Calculated properties

| Formula | Space group | Case | Theory | Pair interaction energy (negative = attractive) [eV] |
|---|---|---|---|---|
| Ti16Cu2Ag9 | Fmm2, no. 42 | middle pair | EAM (force field) | -0.006 |